Formula; Space group; Method; Result
TaTiN; P4/nmm; PET-OMat-S (machine-learned potential); volume 13 Å³/atom
Zn2IrSc3; #123; PBEsol; N(E) within ~0.4 eV of EF 0.669 states/eV per atom
Cd2Au; #71; PET-OMat-S (machine-learned potential); ΔHf -0.1 eV/atom
Hf; Im-3m; PBEsol+SOC; "N(E) within ~0.2 eV of EF 1.768 states/eV per atom; Fermi velocity averaged over the Fermi surface 4.050 10⁵ m/s"